Computed values

crystal & space group & case & method & remark & result \\
\hline
zircon-type hafnium silicate & - & boron–fluorine defect pair (B$_{\mathrm{Si}}$–F$_{\mathrm{O}}$), -1 charge state, S = 1/2, symmetry close to Cs & DD-PBE0 on HSE06 geometries & this charge is never the stable one & net unpaired spin on all boron atoms combined 0.41 electrons; net unpaired spin on all fluorine atoms combined 0.00 electrons; net unpaired spin on all hafnium atoms combined 0.10 electrons; net unpaired spin on all oxygen atoms combined 0.33 electrons; net unpaired spin on all silicon atoms combined 0.16 electrons \\
GaN & P63mc & P on N's site at the perfect basal screw dislocation, Burgers vector 1/3⟨11-20⟩, line along ⟨11-20⟩, core structure: shuffle set, in the middle of a six-membered ring, one defect per 12.7 Å of line & r²SCAN & not checked against measurements & Fermi level above the bulk VBM at which the defect at the core changes between charge states +2 and 0 0.70 eV \\
amorphous phase of In-Ga-Zn-O with 3:1:2 cation stoichiometry & - & Zn atom (bonded to 4 O; 2.89 Å from the defect) at an O vacancy with one H 2.8 Å away (charge -1; as H on metal; the missing O was bonded to 1 In, 1 Ga and 2 Zn; the metals nearest to the vacant site are Ga at 1.5 Å, In at 1.8 Å, Zn at 2.7 Å, Zn at 2.9 Å and Zn at 3.0 Å) & r²SCAN & not checked against measurements; a learned potential made the glass; it may ionize in a larger cell; metals trap two of the electrons, and in HSE06 such forms are almost never as stable as charge +1; without the cell's charged background, about 0.2 eV higher per unit of positive charge; with the core hole its sign may differ & initial-state ΔBE(Zn 1s) vs. the Zn mean in the defect-free film -0.04 eV; initial-state zinc 1s core-electron binding energy minus that of the same atom without the defect 0.02 eV \\
ZrO$_2$(001) (monoclinic, clean surface) & - & ordered monolayer of C6H6O (R-OH → RO* + H*, R = phenyl, H* on a surface anion) & BEEF-vdW on rev-vdW-DF2 geometries & not checked against measurements; the surface may rebuild to a lower form; a small difference, which magnifies errors & reaction energy ΔE$_r$ per molecule inserted into the monolayer (from 2.48 to 3.73 molecules/nm², negative if downhill) -1.3 eV \\